HCl on an a-SiO2 slab with a surface density of 4.1 F per nm², coverage 0.69 per nm², intact by ωB97M-V//r2SCAN+rVV10 (remark: not checked against measurements; one small patch, and a learned potential made the glass; the surface is metastable, as it has a lower form) → adsorption energy, defined as E(adsorbate/surface) − E(surface) − E(free adsorbate) -0.28 eV
HCOOH adsorbed on hydroxylated monoclinic HfO2(-111), with 2.3 terminal OH, 2.3 bridging OH and 2.3 H2O per nm², coverage 0.76 per nm², intact by rev-vdW-DF2//r2SCAN+rVV10 (remark: not checked against measurements; at best metastable, as a reacted form is lower in r2SCAN+rVV10) → adsorption energy, defined as E(adsorbate/surface) − E(surface) − E(free adsorbate) -1.07 eV
trimethyl(pyrrolidino)silane adsorbed on amorphous Al2O3 with 7.2 OH per nm², coverage 0.90 per nm², intact by HSE06-D3//r2SCAN+rVV10 (remark: not checked against measurements; one small patch, and a learned potential made the glass; the surface is metastable, as it has a lower form; a bond of the surface opens) → adsorption energy, defined as E(adsorbate/surface) − E(surface) − E(free adsorbate) -1.22 eV